Simulation summary

compound; system; functional; remark; quadrupole coupling C_Q of ¹⁷O [MHz]
amorphous InGaZnO4 (cooled at 3 K/ps); "O atom (bonded to 2 In and 2 Ga; 2.61 Å from the defect) at an O vacancy (charge 0; the missing O was bonded to 1 In and 2 Ga; nearest metals Ga at 1.7 Å, In at 1.9 Å, Ga at 2.4 Å, In at 3.3 Å and Ga at 3.4 Å)"; LAK on r²SCAN geometries; "such values missed their lab check; a learned potential made the glass"; -4.03